{"formula": "LaSbTi2O6", "sg": "R3", "xc": "PET-OMat-S (machine-learned potential)", "C44 [GPa]": 53.73, "Poisson's ratio (Hill)": 0.304, "longitudinal sound velocity v_l (polycrystalline) [km s⁻¹]": 5.288, "aggregate shear-wave velocity V_S [km s⁻¹]": 2.807, "Debye temperature from elastic constants [K]": 398.4}
{"formula": "CoNiSi", "sg": "P3m1", "xc": "revTPSS", "net magnetization [Bohr magnetons per atom]": 0.2}
{"formula": "tetragonal ordered SrHf0.5Ti0.5O3", "sg": "P4/mmm", "case": "P4/mmm order with 33% unlike pairs", "xc": "PET-OMat-S (machine-learned potential)", "mean atomic volume [Å³/atom]": 13}
{"formula": "trigonal copper indium disulfide", "sg": "P3m1", "xc": "PBE", "theoretical bandgap [eV]": 0.0, "experiment": "CuInS2 (chalcopyrite): band gap 1.5 eV (direct, rounded value)"}
{"formula": "trigonal NiPt", "sg": "P3m1", "case": "no spin", "xc": "PBEsol", "remark": "doubtful: it includes the strain energy of another functional's geometry", "ΔE relative to the ferromagnetic (FM) start [meV per Ni atom]": 50.49}
{"formula": "NaLaSn2O6", "sg": "I-42m", "xc": "PBEsol", "effective mass of electrons [m_0]": 0.31}
{"formula": "tetragonal PbTiO2S", "sg": "P4mm", "xc": "AM05", "formation energy [eV atom⁻¹]": -1.9}
{"formula": "tetragonal Ca2TiRuO6", "sg": "P4/mmm", "xc": "SevenNet-0 (machine-learned potential)", "lowest Γ-point phonon frequency excluding acoustic modes (imaginary reported as negative) [1/cm]": -203.5}
{"formula": "tetragonal CaCdMo2O8", "sg": "I-4", "xc": "SevenNet-l3i5 (machine-learned potential)", "lowest Γ-point phonon frequency excluding acoustic modes (imaginary reported as negative) [1/cm]": 90.07}
{"formula": "trigonal CoAuCu", "sg": "P3m1", "xc": "MACE-MPA-0 (machine-learned potential)", "shear modulus (VRH average) [GPa]": 47.26, "Young's modulus (Voigt–Reuss–Hill average) [GPa]": 127.8, "C11 [GPa]": 232.3, "C12 [GPa]": 128.6, "C13 [GPa]": 87.59, "C33 [GPa]": 230.1}
{"formula": "trigonal ordered Hg0.5Cd0.5Se0.5Te0.5", "sg": "P3m1", "xc": "MACE-MPA-0 (machine-learned potential)", "formation energy [eV atom⁻¹]": -0.4}
{"formula": "trigonal Co2CCl2", "sg": "P-3m1", "xc": "LDA", "lowest Γ-point phonon frequency excluding acoustic modes (imaginary reported as negative) [1/cm]": 110.0}
{"formula": "ZrTiGeSi3", "sg": "C2", "xc": "PBE", "average distance from the Zr site to its 10 nearest neighbors [Å]": 2.796}
{"formula": "rhombohedral InBSb2", "sg": "R3m", "case": "at 3 GPa", "xc": "r2SCAN", "mean atomic volume [Å³/atom]": 25}
{"formula": "orthorhombic SrAl2HfO6", "sg": "Imm2", "case": "-4.5% uniaxial strain along [100], other dimensions held", "xc": "SevenNet-0+D3(BJ) (machine-learned potential)", "strain energy E_s [meV per atom]": 21.17, "σ (uniaxial, tension positive) [GPa]": -15.39}
{"formula": "trigonal Zn2SnTe3", "sg": "P3m1", "xc": "LDA", "theoretical smallest direct gap [eV]": 0.980}